Calculated properties

Compound; Symmetry; Case; Theory; Remark; Volume [A^3/atom]
V3Si4Ge2; C2; -; PET-OMAD-S (machine-learned potential); -; 13.0
Pt2Cu3Au3; P2/m, No. 10; P2/m-type order, 67% pairs of dissimilar atoms; r²SCAN; -; 14.8
Te3Se4; C2/m; at 3 GPa; DFT-LDA; doubtful: it relaxed to a cell whose proportions differ from the given one's by over 8%; 26.0
ordered Mg0.5Zn0.5SiO3; P3m1, No. 156; -; MACE-MPA-0 (machine-learned potential); -; 9.8
Cs4Au2PAs; Amm2; -; HSE; -; 36.7
ZrPd8; I4/mmm, No. 139; -; EAM (force field); -; 15.7
VNi2Si; P2_1/m, No. 11; at p = 10 GPa; GGA-PBEsol; -; 10.9
Hg6S5Te; R3; -; PET-OMat-S (machine-learned potential); -; 28.5
Sr2Zn3Ga4Pb; P-4m2; +0.8% uniaxial strain along [110]; PET-MAD-S 1.6 (machine-learned potential); -; 22.0
Zr3S2Se2Te2; P-3m1, No. 164; +2% (0001) biaxial strain; rev-vdW-DF2; -; 26.6
Ni2AgAl5; P2, No. 3; -; EAM (force field); -; 15.5
PbGeS2O8; R-3m, No. 166; -; MACE-MPA-0 (machine-learned potential); -; 12.9